Calculated properties

Si(111) with a single hydrogen atom chemisorbed on each first-layer silicon atom, etch step (*Si)3Si• + NF3(g) → (*Si)3SiF + NF2(g) (the dangling bond taking F from NF3), 1.15 nm² cell
functional: HSE06-D3(BJ)//r²SCAN+rVV10 with a CCSD(T) cluster correction
remark: not checked against measurements
reactant adsorption energy (negative if bound): -0.12 eV
energy of reaction for infinitely separated reactants and products: -3.34 eV
E(adsorbed products) − E(separated reactants): -3.44 eV
desorption energy E$_{des}$ of the volatile product: 0.11 eV

OH-terminated amorphous SiO$_2$ (4.1 OH/nm²), reaction O-H* + SiH3(NSi2H6) → O-SiH3* + disilazane (first ligand exchange), 1.45 nm² cell
functional: HSE06-D3(BJ)//r²SCAN+rVV10
remark: not checked against measurements; one patch of a glass that a learned potential made
adsorption energy before reaction (negative if bound): -0.88 eV
E$_{rxn}$ (separated products vs. separated reactants): -0.47 eV
reaction energy ΔE, separated reactants → separated products, at the most favorable site found: -0.62 eV
reaction energy to the adsorbed product state, referenced to the separated reactants, before desorption: -1.13 eV
desorption energy E$_{des}$ (gaseous product): 0.66 eV